When In4GaSb2P3 (Cm) is calculated with PBEsol, the enthalpy of mixing ΔH_mix from the Imm2 end members In₄GaP₅ and In₄GaSb₅ is 43.64 meV/atom.